compound  symmetry  method  lowest zone-center optical phonon frequency (negative if imaginary) [1/cm]
Ni₁₂In₃Sn  P4/mmm, No. 123  GGA-PBEsol  69.65